bare TiSi₂ (C54) (001), reaction Hf(OiPr)4 → C12H27HfO4* + H* (by C-H scission; Hf(OiPr)4 = tetraisopropoxohafnium), slab cell with a surface area of 1.57 nm² by r²SCAN+rVV10 (remark: not checked against measurements; the slab has a lower form) → reaction energy (from the separated reactants to the adsorbed products) -3.29 eV
V_Al on the Lu-terminated C15 Al₂Lu(100) surface, bulk-truncated surface, most stable termination by r²SCAN + transition-state theory with r²SCAN vibrations (remark: this method missed its lab check on pure metals' adatoms; its lowest form is Lu vacancy plus Lu on Al's site; uses lower magnetic states in which it wasn't relaxed; this ideal face wouldn't be stable in equilibrium) → log10 of the defect's own diffusion coefficient in cm²/s at 300 °C (along the faster of two perpendicular surface axes) -14.7, log10 of the surface mass-transport diffusivity δD in cm³/s at 100 °C (along the faster of two perpendicular surface axes, stoichiometric crystal) -34.0, log10 of the surface mass-transport diffusivity δD in cm³/s at 300 °C (along the faster of two perpendicular surface axes, stoichiometric crystal) -25.6, log10 of the surface mass-transport diffusivity δD in cm³/s at 400 °C (along the faster of two perpendicular surface axes, stoichiometric crystal) -23.3
cubic indium oxide, Ag-on-In substitution, indium site of C2 point symmetry, uncharged defect by PBEsol (partly with r²SCAN force constants) + T-matrix and Boltzmann transport (remark: the same calculation in r2SCAN missed its lab check; the change in the bonds probably reaches beyond the atoms calculated) → threshold defect concentration (lowering the lattice thermal conductivity at 300 K by 10%) 2.2e+20 cm⁻³
isolated neutral Mo–Xe atom pair, lowest state found, E(AB) − E(A) − E(B) by scalar-relativistic MP2 (remark: not checked against measurements) → interaction energy (1.4 Å apart) 59.23 eV, interaction energy (1.5 Å apart) 40.35 eV, interaction energy (1.6 Å apart) 27.39 eV, interaction energy (1.8 Å apart) 12.68 eV, interaction energy (2 Å apart) 6.222 eV, interaction energy (2.4 Å apart) 1.498 eV
gas-phase dissociation ZrCpF⁻ → ZrF⁻ + Cp by ωB97M-V//ωB97X-D3(BJ) (remark: not checked against measurements; a ground state's spin is unsure) → dissociation energy at 0 K 4.25 eV
reaction chain-C6* → CCCCC* + C* on Ni-terminated δ-Ni2Si(100) (axes b < a < c), chain-C6: a chain of bare carbon atoms by harmonic transition-state theory on RPBE//rev-vdW-DF2 (remark: the barrier may be too low, as DFT didn't follow the whole path) → log10 of the forward rate constant in s⁻¹ (200 °C) -5.7, log10 of the forward rate constant in s⁻¹ (300 °C) -2.5, log10 of the forward rate constant in s⁻¹ (400 °C) -0.2, log10 of the backward rate constant in s⁻¹ (300 °C, per site at unit coverages) 7.3
β-silicon nitride, As-on-N substitution, 3-fold Si-coordinated N site, mean distance 1.74 Å, total magnetic moment 1 μB for q = -3 and 0 μB for q = -4 by DD-r²SCAN (remark: it has rearranged away from the named sites; one charge is never the lowest (negative U); an unsure charge correction; such values missed their lab check) → vertical emission energy if radiative (electron capture at charge -3) 0.28 eV, vertical photoionization energy (electron release from charge -4) 2.36 eV, vertical emission energy if radiative (hole capture at charge -4) 4.59 eV, vertical photoionization energy (hole release from charge -3) 6.67 eV
V_Ga in free-standing monolayer GaS by r²SCAN+rVV10 (remark: such values missed their lab check) → transition level above valence band (+1/-1) 0.62 eV, transition level below conduction band (+1/-1) 2.18 eV, transition level relative to the vacuum level (+1/-1) -5.87 eV
gaseous ZnMe(NiPr2), name: (diisopropylamido)(methyl)zinc by PBE0-D3(BJ)//ωB97X-D3(BJ) (remark: not checked against measurements) → vertical ionization energy 7.11 eV, adiabatic ionization energy 6.88 eV
α-alumina, N-on-O substitution, charge 0, spin 1/2, about C2 symmetry, nucleus: Al with 5 O at 1.84 to 2.02 Å and 1 N at 2.02 Å, 2.02 Å from the atom with the most spin, mean of 2 alike by DD-PBE0 on HSE06 geometries → net spin on the atom (in its Voronoi cell) 0.012 electrons
free-standing (1̄11) slab of monoclinic (P21/c) ZrO₂ with 8 cation layers, 4 O replaced by 2 F apiece on each surface per 44 Å² cell by one-shot HSE06 on r²SCAN+rVV10 orbitals and geometries (remark: not checked against measurements; the k-mesh can miss a band edge) → electron affinity (from the bulk band edge, mean of both faces) 4.95 eV
regular Si-O bond near the interface of nitrided SiO2 on Si(001), 0.9 Å into the amorphous SiO2 from interface 1, total charge 0, reaction: among the atoms of Si-O + H2, a step that breaks H-H and forms Si-H and O-H by RPBE (remark: one path at one site in one model; a more direct path may be much lower; a higher saddle may be missing; not checked against measurements) → forward barrier 2.91 eV, reverse barrier 0.52 eV
the aqueous cleavage of the Ge-H bond of GeH(GeH3)2-H (a cluster model of germanium) by OH⁻, no further explicit waters, etchant at 1 mol/L, direct path with no adduct by ωB97M-V/C-PCM//B3LYP-D4 (remark: this method missed its lab check; the change with temperature is unreliable; rough, as its top isn't a saddle; with so few waters the separated reactants lie too high, so the etchant seems too reactive; ωB97M-V's barriers for Ge and SiGe are far above those from measured etch rates) → log10 of the Eyring rate per bond in s⁻¹ (80 °C, 1 mol/L of etchant) 5.2
isolated neutral Mg–Ir atom pair, lowest-energy spin-unrestricted solution found by scalar-relativistic r²SCAN → net number of unpaired spins (0.25 Å apart) 1, net number of unpaired spins (0.3 Å apart) 1, net number of unpaired spins (0.35 Å apart) 1, net number of unpaired spins (0.4 Å apart) 1, net number of unpaired spins (0.45 Å apart) 1, net number of unpaired spins (0.5 Å apart) 1
the gas-phase oxidative addition Rh(C2H4)Cp + CH3CH2I → Rh(C2H4)(C2H5)CpI by ωB97X-D3(BJ) → activation entropy at 298 K and 1 bar (from separated reactants, singlet path) -181.3 J/(mol K), zero-point contribution to the activation enthalpy (from separated reactants, singlet path) 2.2 kJ/mol
amorphous In-Ga-Zn-O (In:Ga:Zn = 2:1:1), O atom (bonded to 1 Ga and 2 Zn at 1.81 to 1.91 Å), undefected host, quenched structure no. 7 by r²SCAN with semicore states (remark: such values missed their lab check; a learned potential made the glass) → quadrupole coupling C_Q of ¹⁷O 4.75 MHz
Langmuir–Hinshelwood step Al(N(CH₃)₂)3* + TiCl₄* → Al(N(CH₃)₂)3Cl* + TiCl₃* on the Al-terminated Al₃Ti(110) slab by r²SCAN+rVV10//rev-vdW-DF2 (remark: the same calculation in rev-vdW-DF2 missed its lab check) → activation barrier from the separately adsorbed reactants 1.40 eV
P at the Σ5(001) twist GB in fcc Cu, solute coverage 1.56 atoms/nm² by RPBE (remark: the same calculation in r2SCAN missed its lab check) → segregation energy from its most stable site in bulk Cu (negative if bound) (most stable site) -0.44 eV
isolated neutral Na–Zn atom pair, lowest state found, E(AB) − E(A) − E(B) by scalar-relativistic PBE0 (remark: not checked against measurements) → interaction energy (1 Å apart) 53.98 eV, interaction energy (1.1 Å apart) 34.34 eV, interaction energy (1.2 Å apart) 22.65 eV, interaction energy (1.3 Å apart) 15.53 eV, interaction energy (1.4 Å apart) 11.02 eV, interaction energy (1.5 Å apart) 8.044 eV
gas-phase reaction SiH3Cl → SiH2Cl + H by ωB97M(2)//PBE0-D3(BJ) (remark: not checked against measurements) → reaction enthalpy at 298 K 386.3 kJ/mol
alpha-Ga2O3 (R-3c), As on O's site, charge -1, no free-carrier scattering, 1e20 defects/cm³ by HSE06 (partly with r²SCAN force constants) + T-matrix and Boltzmann transport (remark: the same calculation in r2SCAN missed its lab check on dopants that give free carriers; the defect's scattering is probably a little low) → lattice thermal conductivity at 300 K (perpendicular to c) 9.93 W/(m K), lattice thermal conductivity at 300 K (along c) 11.0 W/(m K)
2H-WS2 (P63/mmc), Li on W's site by DD-RSH-CAM → distance from the Li atom to its nearest neighbour, S (charge 0) 2.45 Å, displacement of the Li atom from the lattice site (charge 0) 0.01 Å, distance from the Li atom to its nearest neighbour, S (charge -1) 2.44 Å, displacement of the Li atom from the lattice site (charge -1) 0.02 Å, distance from the Li atom to its nearest neighbour, S (charge -2) 2.44 Å, displacement of the Li atom from the lattice site (charge -2) 0.05 Å
wurtzite AlN with a V_Al–O_N pair at the 180° (213̄0) domain boundary, IDB* model, kink interval 2½ cells, step mechanism: kink motion, charge: -2, sites: (0.333, 0.667, 0) and (0.333, 0.667, -0.5) in nonpolar parent cell coordinates, wall area per defect: 82 Å² by PBEsol on r²SCAN+rVV10 geometries (remark: not checked against measurements) → barrier for the same area of wall without the defect 0.940 eV
pair of bare Cu(111) and, as its reference, amorphous TiO₂ with 4.1 OH/nm², initial uptake of tetrakis(tert-butoxo)hafnium with no inhibitor, P_prec = 10 Pa by transition-state theory on optB88-vdW//r²SCAN+rVV10 (no better than guessing on published processes) (remark: r2SCAN+rVV10 missed its lab check on sticking probabilities; first steps on ideal surfaces, not a film's selectivity; one patch of a glass that a learned potential made; this approach missed its lab check on selectivity; uptake on TiO2 may be too high) → log10 of the uptake rate on Cu(111) over that on TiO2 (150 °C) -0.5
phosphosilicate glass with one P to eight Si (modelled as Si32P4O74), reaction Si-O + H2O → Si-OH + H-O of one molecule with one Si-O bond, at one 1.6 Å bond picked as typical, with the attacked Si bonded to 4 O, and the leaving O to 2 Si at an angle of 161° to the bond by PBE0-D3(BJ) on r²SCAN+rVV10 geometries (remark: barely checked against measurements; the glass is a bond-switching model; probably about 0.2 eV too low, to judge by coupled cluster on molecules) → transition-state energy (relative to the free gas and the empty glass) 1.46 eV, activation barrier (from the molecule's lowest state beside the bond) 1.81 eV
clean Ru(0001) surface, reaction Hf(NEtMe)4 → Hf(NEtMe)3* + NEtMe* (Hf(NEtMe)4 = tetrakis(ethylmethylamido)hafnium) at a full inhibitor layer of butylphosphonic acid (bound by BuPO3H2 → PC4H10O3* + ½ H2; 5.7 per nm²), 1.57 nm² surface unit cell, gas-phase pressure of 10 Pa by transition-state theory on rev-vdW-DF2//r²SCAN+rVV10 (remark: not checked against measurements; a surface atom is drawn up, over an unknown barrier; from a constrained structure, not a true saddle; the reference layer relaxed to a lower form; the top may be a constrained point on the way into the layer; with estimated vibrations) → log10 of the rate constant of the reaction from the adsorbed state in s⁻¹ (250 °C) -57.3
CH₂C(ads) → CHC(ads) + H(ads) on the Rh(211) surface by rev-vdW-DF2 → C-H distance in the transition state (breaking bond) 1.56 Å, magnitude of the transition state's imaginary frequency (rigid slab) 828 cm-1, net Bader charge on the adsorbate in the transition state -0.44 e, zero-point correction to the forward barrier -0.11 eV
dissociation of BH₂N(C(CH₃)(NCH₃))(CH₃)* into Me-amd* and BH₂* on Ir(111), Me-amd: N,N'-dimethylacetamidinate by rev-vdW-DF2 (remark: not checked against measurements; a bond is so stretched that an adsorbate may be little more than its pieces) → reaction energy (each species adsorbed separately) 0.20 eV
gaseous MnMe(CO)3, name: tricarbonyl(methyl)manganese by ωB97M-V//ωB97X-D3(BJ) (remark: a ground state's spin is unsure) → electronic energy of the triplet relative to the singlet 0.06 eV, electronic energy of the quintet relative to the singlet 0.23 eV
H/Ge(100)-(2×1) at one H per dimer atom, reaction Ge-H* + SiH3Me → Ge-SiH2Me* + H2 (SiH3Me = methylsilane), 1.28 nm² surface unit cell, gas-phase pressure of 10 Pa by transition-state theory on ωB97M-V//r²SCAN+rVV10 (remark: r2SCAN+rVV10 missed its lab check on sticking probabilities; other bonds change too) → Arrhenius activation energy of the reaction from the adsorbed state (250 °C) 2.11 eV, log10 of the rate constant of the reaction from the adsorbed state in s⁻¹ (250 °C) -8.6, log10 of the reverse rate constant in s⁻¹ (250 °C) -11.1, log10 of the reaction probability per collision (250 °C) -21.3
gaseous Rh(NO)⁻, doublet, anion of: nitrosylrhodium by ωB97X-D3(BJ) → Hirshfeld charge on the Rh atom -0.56 e, Hirshfeld charge on the nitrosyl ligand -0.44 e, Hirshfeld spin population on the Rh atom 0.80, Hirshfeld spin population on the nitrosyl ligand 0.20
3C-silicon carbide, Si vacancy adjacent to the H interstitial, 3C polytype, charge -1, spin 1, about C3v symmetry, nucleus: Si with 4 C at 1.88 to 1.89 Å, 4.65 Å from the atom with the most spin, mean of 6 alike by PBEsol on HSE06 geometries → net spin on the atom (in its Voronoi cell) 0.005 electrons